PBE gives HfTiN2 [P4/mmm] a volume per atom of 11 Å³/atom. PBEsol gives Si3CGe2 [P3m1] (biaxial ε∥ = -4.5%, (0001) plane) a volume per atom of 16 Å³/atom. r2SCAN predicts that Sn5Ge4Si [Cm] has a volume per atom of 28 Å³/atom. PET-MAD-S 1.6 (machine-learned potential) gives BaSrNBr [R3m] (-1.2% uniaxial strain along [0001]) a volume per atom of 27 Å³/atom.